compound  space group  system  method  remark  result
the gas-phase reaction Si(CH3)3(NHSi(CH3)3) + cyclo[NHSiH2NHSiH2] → Si(CH3)3(cyclo[NSiH2NHSiH2]) + Si(CH3)3(NH2)  -  second reactant: a molecular model of a silazane ring of two Si; surface modeled: silicon nitride  ωB97X-D3(BJ)  a structure keeps a stray imaginary mode  activation entropy at 298 K and 1 bar (from separated reactants, singlet path) -198.1 J/(mol K); zero-point contribution to the activation enthalpy (from separated reactants, singlet path) 5.5 kJ/mol
polar dissociation of an isolated FeOCl molecule to FeO⁺ and Cl⁻ by electron impact  -  -  ωB97M-V//ωB97X-D3(BJ)  not checked against measurements; a ground state's spin is unsure  thermochemical threshold energy at 0 K 9.02 eV
α-phase Al2O3(0001) surface after hydroxylation, with an areal density of bridging OH of 15.3 nm⁻²  -  reaction O-H* + B2H6 → O-B2H5* + H2 (first ligand exchange), 1.37 nm² slab cell  transition-state theory on HSE06-D3(BJ)//r²SCAN+rVV10  r2SCAN+rVV10 missed its lab check on barriers; a lower path may exist; other bonds change too  log10 of the rate of crossing the barrier in s⁻¹ (from the gas at 1 Torr, per free site, 100 °C) -16.6; log10 of the rate of crossing the barrier in s⁻¹ (from the gas at 1 Torr, per free site, 200 °C) -12.7; log10 of the rate of crossing the barrier in s⁻¹ (from the gas at 1 Torr, per free site, 300 °C) -10.1; log10 of the rate of crossing the barrier in s⁻¹ (from the gas at 1 Torr, per free site, 400 °C) -8.3
Ta  Im-3m  Ti on Ta's site at the top of the slip by 1/2[1-11] on (110)  PBEsol on r²SCAN geometries  not checked against measurements  segregation energy (on the site nearest the fault plane, negative if bound) -0.135 eV